Calculated properties

1. SnGeO4 [Pmn21], ε_biax = -1% in the (010) plane: PBE distance from Ge to its farthest first-shell neighbor 1.968 Å, ε_⊥ (normal to the (010) plane) 1.186 %
2. Sn2Ge3Si3 [Cm], +1% uniaxial strain along [100]: PBE distance from Ge to its farthest first-shell neighbor 2.680 Å, average lateral strain -0.181 %
3. GeSi3O8 [C2], ε_biax = -1.6% in the (100) plane: PBEsol distance from Ge to its farthest first-shell neighbor 1.743 Å, ε_⊥ (normal to the (100) plane) 0.092 %
4. SnMg2GeO6 [Cm], ε_biax = +1.6% in the (100) plane: PBEsol distance from Ge to its farthest first-shell neighbor 1.870 Å, ε_⊥ (normal to the (100) plane) -1.594 %
5. Sn2GeSiO8 [P2/m], ε_biax = -1% in the (001) plane: PBEsol distance from Ge to its farthest first-shell neighbor 1.916 Å, ε_⊥ (normal to the (001) plane) 1.215 %
6. NiPtGeSi [Pm], at a pressure of 15 GPa: PBE distance from Ge to its farthest first-shell neighbor 2.656 Å, (V − V_0)/V_0 -7.683 %
7. Ge4SSe2Te [Pm], ε_biax = +2% in the (001) plane: rev-vdW-DF2 distance from Ge to its farthest first-shell neighbor 2.826 Å, ε_⊥ (normal to the (001) plane) -1.088 %
8. CoNi3GeSi3 [Pm], at 6 GPa: PBEsol distance from Ge to its farthest first-shell neighbor 2.626 Å, (V − V_0)/V_0 -2.990 %
9. ZrHfGe4Si2O16 [C2/m], ε_biax = -1.5% in the (001) plane: PBEsol distance from Ge to its farthest first-shell neighbor 1.914 Å, ε_⊥ (normal to the (001) plane) 1.621 %
10. Pd2GeSi [P21/m], ε_biax = +1.5% in the (010) plane: PBEsol distance from Ge to its farthest first-shell neighbor 2.852 Å, ε_⊥ (normal to the (010) plane) -2.581 %
11. PtIrGe2 [Pmc21], ε_biax = -1.2% in the (010) plane: PBE distance from Ge to its farthest first-shell neighbor 2.987 Å, ε_⊥ (normal to the (010) plane) 1.298 %
12. SnGe [Fmmm]: PBE distance from Ge to its farthest first-shell neighbor 2.860 Å
13. TiGe2O6 [C2], -3% [001] uniaxial strain: PBEsol distance from Ge to its farthest first-shell neighbor 1.762 Å, average lateral strain 0.693 %
14. PtNiGe2 [Pmn21], +1% uniaxial strain along [001]: PBE distance from Ge to its farthest first-shell neighbor 2.658 Å, average lateral strain -0.317 %
15. Ni4ZrCaGe4 [C2/m], ε_biax = +1% in the (100) plane: PBEsol distance from Ge to its farthest first-shell neighbor 2.461 Å, ε_⊥ (normal to the (100) plane) -1.138 %
16. GeSi2O6 [C222], at 3 GPa: PBEsol distance from Ge to its farthest first-shell neighbor 1.725 Å, (V − V_0)/V_0 -2.513 %